| crystal | case | functional | remark | manganese-55 quadrupolar coupling constant [MHz] |
|---|---|---|---|---|
| β-silicon nitride | manganese atom occupying a silicon lattice site (Mn_Si), charge -1, spin 2, about Cs symmetry, nucleus: Mn with 4 N at 1.85 to 1.93 Å, part of the defect and with the most spin | PBEsol on HSE06 geometries | not checked against measurements; the sign means little, as η is near 1 | 72.3 |